Computed values

crystal	system	functional	remark	surface stress along the cell's 4.75 Å edge (positive if tensile) [N/m]	surface stress perpendicular to the cell's 4.75 Å edge (positive if tensile) [N/m]	magnitude of the shear surface stress along the cell's 4.75 Å edge [N/m]
a free-standing (001) film of 10 cation layers cut from rutile (P42/mnm) SnO2	with 1 HF taken up on each face per 23 Å² cell	r²SCAN+rVV10	not checked against measurements	-0.21	-0.06	0.02